{"compound": "ZnCd3STe3", "space_group": "Cm", "method": "r2SCAN", "mean electron effective mass [electron masses]": 0.11}
{"compound": "K2InBiI5Br", "space_group": "P1", "method": "PBEsol", "mean electron effective mass [electron masses]": 0.38}
{"compound": "In2Al3P2As3", "space_group": "R3m", "method": "HLE17", "mean electron effective mass [electron masses]": 0.11}
{"compound": "MgTiO3", "space_group": "Cmcm", "method": "r2SCAN", "mean electron effective mass [electron masses]": 1.21}
{"compound": "PbSi7C8", "space_group": "R3m", "method": "HSE06", "mean electron effective mass [electron masses]": 0.49}
{"compound": "Al2In2SnO8", "space_group": "C2/m", "method": "r2SCAN", "mean electron effective mass [electron masses]": 0.32}
{"compound": "AuGaSe2", "space_group": "P42/m", "method": "TPSS", "mean electron effective mass [electron masses]": 0.90}
{"compound": "CdAsP", "space_group": "C2", "method": "r2SCAN", "mean electron effective mass [electron masses]": 0.28}
{"compound": "Ca5OSe4", "space_group": "I-4m2", "method": "r2SCAN", "mean electron effective mass [electron masses]": 1.11}
{"compound": "Ba3Sc2Cu2O5S2", "space_group": "I4/mmm", "method": "PBEsol+U", "mean electron effective mass [electron masses]": 0.44}
{"compound": "Hg3As2BrCl", "space_group": "P1", "method": "rVV10", "mean electron effective mass [electron masses]": 0.27}
{"compound": "KZnSH", "space_group": "R-3m", "method": "r2SCAN+D3(BJ)-ATM+SOC", "mean electron effective mass [electron masses]": 0.27}
{"compound": "CaMg3Se4", "space_group": "Pm-3m", "method": "MGGAC", "mean electron effective mass [electron masses]": 0.31}
{"compound": "CsKPbF6", "space_group": "P3m1", "method": "PBEsol", "mean electron effective mass [electron masses]": 0.94}
{"compound": "BiSbS2O6F2", "space_group": "Pm", "method": "LDA", "mean electron effective mass [electron masses]": 0.91}
{"compound": "AgGaSTe", "space_group": "I212121", "method": "HSE06", "mean electron effective mass [electron masses]": 0.14}
{"compound": "Ge6SiO8", "space_group": "F-43m", "method": "r2SCAN", "mean electron effective mass [electron masses]": 0.57}
{"compound": "AsSO3F", "space_group": "P21/m", "method": "PBEsol", "mean electron effective mass [electron masses]": 1.04}
{"compound": "LaYIn2S6", "space_group": "Pmn21", "method": "r2SCAN", "mean electron effective mass [electron masses]": 0.82}
{"compound": "Ca3SiF2", "space_group": "Cmcm", "method": "optB86b-vdW", "remark": "doubtful", "mean electron effective mass [electron masses]": 0.54}
{"compound": "AgCuF6", "space_group": "R-3", "method": "HISS", "mean electron effective mass [electron masses]": 3.15}
{"compound": "Sn2SiC3", "space_group": "Imm2", "method": "r2SCAN", "remark": "doubtful", "mean electron effective mass [electron masses]": 0.30}
{"compound": "Bi4P2S3", "space_group": "P-3m1", "method": "r2SCAN+rVV10", "mean electron effective mass [electron masses]": 0.15}
{"compound": "ordered Zn0.75Cd0.25AlAsO", "space_group": "P1", "method": "r2SCAN+rVV10", "mean electron effective mass [electron masses]": 0.16}